CaSc2S3 (P-3m1) / r2SCAN / daylight through a 10 nm film 80 % / width of hyperbolic range 0.69 eV / mean interband ε2 from 800 to 2500 nm 14
ScTi2GaN (P4/mmm) / r2SCAN / volume 15 Å³/atom
FeRuRh6 (P4/mmm) / r2SCAN / volume 14 Å³/atom
Na2Li2TiSe4 (I-42m) / r2SCAN+rVV10 shifted to the HSE06 gap / refractive index at long wavelengths 2.05 / electronic permittivity 4.21 / refractive index at 589 nm 2.18 / birefringence at long wavelengths 0.040 / birefringence at 589 nm 0.053 / Abbe number 9.9
Ra2ScPuO6 (Fm-3m) / r2SCAN / net magnetic moment 0.0 μB/atom
Tl3NpSb3S8 (R-3m) / r2SCAN+rVV10 / mean electron effective mass 0.21 m_e
alpha-ZnSO4 / GW (G₀W₀@r2SCAN) / calculated band gap 7.5 eV
K2Ag2GeSe4 (Fddd) / r2SCAN+rVV10 / nearest neighbours (Ge–Se) 2.38 Å / nearest neighbours (Ag–Se) 2.51 Å / nearest neighbours (K–Se) 3.33 Å
BiSc6Se3S2 (C2/m) / r2SCAN / states at Fermi level with spin-orbit coupling 0.47 per eV per atom
C11H7O3Re (P-1) / r2SCAN+rVV10 / electrons per atom (filled shells, O 2p) 4.5 / band centre from the valence band top (filled shells, O 2p) -5.62 eV
RhSnAs (P2_1/c) / r2SCAN / states at Fermi level with spin-orbit coupling 0.42 per eV per atom
Mg2C3 (C2/m) / r2SCAN / elastic constant (C44) 69.2 GPa / elastic constant (C55) 106 GPa / elastic constant (C66) 104 GPa / elastic constant (C15) 1.7 GPa / elastic constant (C25) -16.7 GPa / elastic constant (C35) 93.5 GPa
C10H18P2Sn (C2/c) / r2SCAN+rVV10 / mean Bader charge (Sn) 0.72 e / mean Bader charge (C) -0.28 e / mean Bader charge (P) 1.02 e / mean Bader charge (H) 0.00 e
Tl2Sr2NpO6 (C2/m) / r2SCAN / sizes of spin moments (with spin-orbit coupling, Np) 0.93 μB / net spin moment (with spin-orbit coupling) 0.94 μB per formula unit
Tl2CeScTe4 (P2/m) / r2SCAN+rVV10 shifted to the HSE06 gap / calculated onset above band gap 0.88 eV / onset of direct absorption at 10 per μm 2.27 eV / direct absorption at 589 nm 6.7 per μm / efficiency of an ideal solar cell 0.5 μm thick by direct absorption 13.4 %
Ca5Cr3O12Cl (P6_3) / HSE06 / sizes of the largest moments within atomic spheres (Cr) 0.77 μB
C22H22Ag2N8O6S2 (P-1) / r2SCAN+rVV10 / mean electron effective mass 9.80 m_e
Mg3Pd4Sb (R-3m) / r2SCAN / calculated band gap with spin-orbit coupling 0.00 eV
TaPdAu4 (C2/m) / r2SCAN / plasma frequency 3.94 eV / rms Fermi velocity 4.44 ×10⁵ m/s / resistivity times mean free path 15.9 ×10⁻¹⁶ Ω m² / lowest plasma frequency 3.55 eV / highest plasma frequency 4.41 eV / resistivity times mean free path along best axis 12.7 ×10⁻¹⁶ Ω m²
UCm6O12 (R-3) / r2SCAN / nearest neighbours (U–O) 2.10 Å / nearest neighbours (Cm–O) 2.30 Å
Ta2V3W6 (C2/m) / r2SCAN / resistivity times mean free path along worst axis 11.1 ×10⁻¹⁶ Ω m² / spin polarisation of current 9 %
RbSr2IrO5 (Immm) / r2SCAN / nearest neighbours (Ir–O) 1.96 Å / nearest neighbours (Sr–O) 2.46 Å / nearest neighbours (Rb–O) 3.02 Å
Ba2InZrS5 (Cmc2_1) / r2SCAN+rVV10 / volume 26 Å³/atom
NaTl3Mn2Cl8 (P-3m1) / r2SCAN+U+rVV10 / electron density of states mass 3.2 m_e / effective density of conduction states at 300 K 1.4e+20 per cm³ / distance to the next conduction band of its spin 0.03 eV / hole mass 3.8 m_e / hole density of states mass 7.6 m_e / effective density of valence states at 300 K 5.2e+20 per cm³
FeNi3 (R-3m) / r2SCAN / absorption of a small sphere in water (400 to 700 nm) 14 μm²/μm³ / absorption of a small sphere in water (700 to 1350 nm) 4.1 μm²/μm³
LaIn2GaBr6 (R3) / r2SCAN+rVV10 / mean electron effective mass 2.70 m_e
CaIr2B2 (Fddd) / r2SCAN / states at the Fermi level 0.14 per eV per atom
ScRu2Sn (Fm-3m) / r2SCAN / electrons per atom (filled shells, Sn 5p) 2.7 / band centre from the Fermi level (filled shells, Sn 5p) -3.38 eV
MgBi2 (I4/mmm) / r2SCAN+rVV10 / absorption of a small sphere in water (400 to 700 nm) 21 μm²/μm³ / absorption of a small sphere in water (700 to 1350 nm) 2.6 μm²/μm³
Na3Pm2BiTe6 (C2/m) / r2SCAN+rVV10 / hole mass (at 10° from the normal to the ab plane) 0.99 m_e / hole mass (at 10° from a) 1.2 m_e / hole mass (along b) 1.5 m_e
Ba2Tb2Co4O11 (P2) / r2SCAN+U / plasma frequency 1.89 eV / rms Fermi velocity 4.47 ×10⁵ m/s / resistivity times mean free path 67.1 ×10⁻¹⁶ Ω m² / lowest plasma frequency 0.24 eV / highest plasma frequency 2.91 eV / resistivity times mean free path along best axis 29.1 ×10⁻¹⁶ Ω m²
SrPd2Al (P63/mmc) / r2SCAN / unscreened plasma energy of free electrons 5.67 eV / least unscreened plasma energy over polarisations 3.51 eV / lowest plasmon 10.57 eV / plasmonic quality −ε1/ε2 at 633 nm 1.1 / sunlight absorbed by an opaque piece 33 % / daylight through a 10 nm film 55 %